DFT results

WMoC in I-4m2, (100) surface, 8.6 Å film
functional: r2SCAN
work function: 4.32 eV

orthorhombic FeNiB in Ima2, (010) face, 10.0-Å-thick slab
functional: vdW-DF-cx
work function: 3.72 eV